Calculated properties

elementary step CH3C(C)(CH3)NH2* + * → CH3C(CH3)NH2* + C* on Rh(111)
functional: harmonic transition-state theory on rev-vdW-DF2
remark: this method missed its lab check on barriers; the barrier may be too low, as DFT didn't follow the whole path
log₁₀ of the forward rate constant kf (s⁻¹) at 200 °C: 2.8
log₁₀ of the forward rate constant kf (s⁻¹) at 300 °C: 4.8
log₁₀ of the forward rate constant kf (s⁻¹) at 400 °C: 6.3
lg(k_rev/s⁻¹) at 300 °C, site-normalised, unit coverages: 6.9

*HCN → *CH + *N on RuAl(100) (Al-terminated)
functional: harmonic transition-state theory on rev-vdW-DF2
remark: this method missed its lab check on barriers
log₁₀ of the forward rate constant kf (s⁻¹) at 200 °C: -3.2
log₁₀ of the forward rate constant kf (s⁻¹) at 300 °C: -0.2
log₁₀ of the forward rate constant kf (s⁻¹) at 400 °C: 1.9
lg(k_rev/s⁻¹) at 300 °C, site-normalised, unit coverages: 1.5
log10 of the reactive sticking coefficient at 300 °C: -4.4

dissociation of adsorbed SiBr4 into adsorbed SiBr3 and adsorbed Br on the Si-terminated (021) surface of C49-TiSi2 (indexed with a < c < b)
functional: harmonic transition-state theory on r²SCAN+rVV10//rev-vdW-DF2
remark: the same calculation in rev-vdW-DF2 missed its lab check on barriers
log₁₀ of the forward rate constant kf (s⁻¹) at 200 °C: 8.4
log₁₀ of the forward rate constant kf (s⁻¹) at 300 °C: 9.2
log₁₀ of the forward rate constant kf (s⁻¹) at 400 °C: 9.8
lg(k_rev/s⁻¹) at 300 °C, site-normalised, unit coverages: -4.3
log10 of the reactive sticking coefficient at 300 °C: -3.9

SiCl2I2* ⟶ SiCl2I* + I* at the Si-terminated (011) facet of IrSi (lattice constants b < a < c)
functional: harmonic transition-state theory on RPBE//rev-vdW-DF2
remark: DFT didn't follow the whole path; the reactant is unbound in this method, so this means little
log₁₀ of the forward rate constant kf (s⁻¹) at 200 °C: 10.6
log₁₀ of the forward rate constant kf (s⁻¹) at 300 °C: 10.9
log₁₀ of the forward rate constant kf (s⁻¹) at 400 °C: 11.2

splitting of Mo(CH2CHCH2)(CO)* into co-products Mo(CH2CHCH2)* and CO* on the (110) face of molybdenum
functional: harmonic transition-state theory on r²SCAN+rVV10//rev-vdW-DF2
remark: the same calculation in rev-vdW-DF2 missed its lab check on barriers
log₁₀ of the forward rate constant kf (s⁻¹) at 200 °C: 2.1
log₁₀ of the forward rate constant kf (s⁻¹) at 300 °C: 4.0
log₁₀ of the forward rate constant kf (s⁻¹) at 400 °C: 5.5
lg(k_rev/s⁻¹) at 300 °C, site-normalised, unit coverages: 8.4

the reaction SiBr4* → SiBr3* + Br* on Si-terminated ZrSi2(021) (axes c < a < b)
functional: harmonic transition-state theory on rev-vdW-DF2
remark: this method missed its lab check on barriers
log₁₀ of the forward rate constant kf (s⁻¹) at 200 °C: 12.2
log₁₀ of the forward rate constant kf (s⁻¹) at 300 °C: 12.3
log₁₀ of the forward rate constant kf (s⁻¹) at 400 °C: 12.4
lg(k_rev/s⁻¹) at 300 °C, site-normalised, unit coverages: -4.5
log10 of the reactive sticking coefficient at 300 °C: -0.5

the reaction SiF2N(CH3)2* → SiFN(CH3)2* + F* on Si-terminated TaSi2(10-12)
functional: harmonic transition-state theory on optB88-vdW//rev-vdW-DF2
remark: the same calculation in rev-vdW-DF2 missed its lab check on barriers
log₁₀ of the forward rate constant kf (s⁻¹) at 200 °C: 0.9
log₁₀ of the forward rate constant kf (s⁻¹) at 300 °C: 3.0
log₁₀ of the forward rate constant kf (s⁻¹) at 400 °C: 4.5
lg(k_rev/s⁻¹) at 300 °C, site-normalised, unit coverages: 8.4

the reaction CH3I* → CH3* + I* on Al/Co-terminated CoAl(110)
functional: harmonic transition-state theory on optB88-vdW//rev-vdW-DF2
remark: the same calculation in rev-vdW-DF2 missed its lab check on barriers; the program warned about an electronic state
log₁₀ of the forward rate constant kf (s⁻¹) at 200 °C: 8.8
log₁₀ of the forward rate constant kf (s⁻¹) at 300 °C: 9.6
log₁₀ of the forward rate constant kf (s⁻¹) at 400 °C: 10.1
lg(k_rev/s⁻¹) at 300 °C, site-normalised, unit coverages: -4.1
log10 of the reactive sticking coefficient at 300 °C: 0.0

H-transfer step from adsorbed NH2NH to the Ru(0001) surface, NH2NH* → NHNH* + H*
functional: harmonic transition-state theory on r²SCAN+rVV10//rev-vdW-DF2
remark: the same calculation in rev-vdW-DF2 missed its lab check on barriers
log₁₀ of the forward rate constant kf (s⁻¹) at 200 °C: 1.8
log₁₀ of the forward rate constant kf (s⁻¹) at 300 °C: 3.9
log₁₀ of the forward rate constant kf (s⁻¹) at 400 °C: 5.4
lg(k_rev/s⁻¹) at 300 °C, site-normalised, unit coverages: 1.6

reaction IrO(cod)* → IrO* + cod* on Ir(211), cod: 1,5-cyclooctadiene
functional: harmonic transition-state theory on RPBE//rev-vdW-DF2
log₁₀ of the forward rate constant kf (s⁻¹) at 200 °C: 4.1
log₁₀ of the forward rate constant kf (s⁻¹) at 300 °C: 5.8
log₁₀ of the forward rate constant kf (s⁻¹) at 400 °C: 7.0
lg(k_rev/s⁻¹) at 300 °C, site-normalised, unit coverages: -3.1

the reaction Mo(NH)F3* → MoNF3* + H* on Mo/N-terminated β-Mo2N(001)
functional: harmonic transition-state theory on r²SCAN+rVV10//rev-vdW-DF2
remark: the same calculation in rev-vdW-DF2 missed its lab check on barriers
log₁₀ of the forward rate constant kf (s⁻¹) at 200 °C: 2.8
log₁₀ of the forward rate constant kf (s⁻¹) at 300 °C: 4.6
log₁₀ of the forward rate constant kf (s⁻¹) at 400 °C: 5.9
lg(k_rev/s⁻¹) at 300 °C, site-normalised, unit coverages: 3.3

reaction of adsorbed ZnF with adsorbed H to form adsorbed Zn and adsorbed HF on W(110)
functional: harmonic transition-state theory on rev-vdW-DF2
remark: this method missed its lab check on barriers; the saddle is only one stage's, and another may be higher; DFT didn't follow the whole path
common logarithm of the rate constant of the forward reaction in s⁻¹ per site, at 200 °C and unit coverages: -1.5
common logarithm of the rate constant of the forward reaction in s⁻¹ per site, at 300 °C and unit coverages: 1.2
common logarithm of the rate constant of the forward reaction in s⁻¹ per site, at 400 °C and unit coverages: 3.0
lg(k_rev/s⁻¹) at 300 °C, site-normalised, unit coverages: 12.2